DFT results

[DFT (r2SCAN)] a C dangling bond (backed by three Si) near the interface of SiO2 on 4H-SiC(11-20), 0.8 Å into the 4H-SiC from interface 2, total charge 0, reaction: C• + H2 → C-H + H (remark: one path at one site in one model; the same calculation in HSE06 missed its lab check): forward barrier = 0.90 eV, reverse barrier = 0.58 eV, reaction energy (final less initial state) = 0.32 eV
[DFT (r2SCAN)] threefold-coordinated Si atom bonded to two O and one Si near the interface of SiO2 on Si0.75Ge0.25(110) strained to the in-plane lattice constant of Si, 1.4 Å into the amorphous SiO2 from interface 1, total charge 0, reaction: Si-H + HF → Si-F + H2 (remark: one path at one site in one model; not checked against measurements): forward barrier = 1.45 eV
[DFT (r2SCAN)] an O vacancy near the interface of Al2O3 on Al0.25Ga0.75N(0001), 0.8 Å into the amorphous Al2O3 from interface 1, the Ga face, (0001), of Al0.25Ga0.75N against Al2O3, total charge +2, reaction: H in the O vacancy + H on a nearby anion → the vacancy + H2 (remark: one path at one site in one model; not checked against measurements): forward barrier = 1.10 eV, reverse barrier = 0.11 eV, reaction energy (final less initial state) = 0.99 eV
[hybrid DFT (HSE06)] Si dangling bond (backed by three Si) near the interface of HfO2/SiO2 on Si(001) (model 2), 0.6 Å into the Si from interface 1, the upper (001) face of Si against SiO2, total charge 0, reaction: Si• + H2 → Si-H + H (remark: one path at one site in one model; this method missed its lab check): forward barrier = 1.14 eV
[RPBE] Si dangling bond (backed by three O) near the interface of SiO2 on Si(001) under 1.5% biaxial tension, 3.6 Å into the amorphous SiO2 from interface 2, total charge 0, reaction: Si• + H2 → Si-H + H (remark: one path at one site in one model; the same calculation in HSE06 missed its lab check): forward barrier = 0.55 eV, reverse barrier = 0.00 eV, reaction energy (final less initial state) = 0.55 eV
[r2SCAN+rVV10] a Ga dangling bond (backed by two As and one O) near the interface of Al2O3 on Ga-terminated GaAs(001), 0.8 Å into the GaAs from interface 1, the upper cation-terminated (001) face of GaAs against Al2O3, total charge 0, reaction: Ga• + HF → Ga-F + H (remark: one path at one site in one model; the released atom ends up bonded, not free; the start is hardly a minimum; not checked against measurements): forward barrier = 0.00 eV
[DFT (r2SCAN)] •Ga≡N3 defect near the interface of SiO2 on polar-face GaN, 0.7 Å into the GaN from interface 1, the Ga face, (0001), of GaN against SiO2, total charge 0, reaction: Ga• + H2 → Ga-H + H (remark: one path at one site in one model; the released atom ends up bonded, not free; not checked against measurements): forward barrier = 0.81 eV, reverse barrier = 0.23 eV, reaction energy (final less initial state) = 0.59 eV
[HISS] regular O site near the interface between amorphous InGa3Zn2O8 and amorphous HfO2 on top of it, 2.5 Å into the amorphous InGa3Zn2O8 from interface 1, total charge +1, reaction: O-H → H on another O, sought towards the channel's middle (remark: one path at one site in one model; not checked against measurements): forward barrier = 0.53 eV, reverse barrier = 1.40 eV, reaction energy (final less initial state) = -0.87 eV
[DFT (r2SCAN)] Ge dangling bond back-bonded to two Ge and one O near the Al2O3/Ge(001) interface, 0.9 Å into the Ge from interface 1, the upper (001) face of Ge against Al2O3, total charge 0, reaction: Ge• + H2 → Ge-H + H (remark: one path at one site in one model; the released atom ends up bonded, not free; not checked against measurements): forward barrier = 0.64 eV
[hybrid DFT (HSE06)] a regular O atom near the interface of amorphous Al2O3 on ZnO(11-20), 1.3 Å into the amorphous Al2O3 from interface 2, total charge +1, reaction: O-H → H on another O, sought towards the channel's middle (remark: one path at one site in one model; the reactants have a lower arrangement; not checked against measurements): forward barrier = 0.05 eV, reaction energy (final less initial state) = -0.49 eV
[RPBE] defect-free In–O bond near the amorphous Al2O3/bixbyite In2O3(001) heterointerface, 0.3 Å into the amorphous Al2O3 from interface 1, total charge 0, reaction: In-O + H2 → In-H + H-O (remark: one path at one site in one model; the bonds that change differ from those named; not checked against measurements): forward barrier = 0.19 eV
[HISS] a regular O atom near the interface of amorphous HfO2 on amorphous InGaZnO4, 1.8 Å into the amorphous HfO2 from interface 1, total charge +1, reaction: O-H → H on another O, sought towards the channel's middle (remark: one path at one site in one model; not checked against measurements): forward barrier = 0.32 eV, reverse barrier = 0.54 eV, reaction energy (final less initial state) = -0.22 eV